DFT results

formula  symmetry  case  method  result
Ba$_{4}$As$_{3}$  I$\bar{4}$3d, No. 220  face: (1 0 0)  a learned potential, on slabs that it relaxed and DFT didn't  Wulff-averaged surface energy from slabs optimized by a machine learning interatomic potential without DFT relaxation 0.45 J m⁻²; surface area share of the dominant form in the equilibrium morphology (slabs relaxed by ML potential, not DFT) 50 %; equilibrium crystal shape (ECS) flatness (slabs relaxed by ML potential, not DFT) 1; equilibrium morphology elongation (slabs optimised with an ML potential, not with DFT) 1; Wulff particle sphericity Ψ (surface slabs relaxed by a machine-learning force field, not DFT) 0.92; Wulff area fraction of {100} from slabs relaxed with a machine-learned potential and not with DFT 50 %
GaO  Pbca  -  rev-vdW-DF2  E$_{f}$ -1.67 eV per atom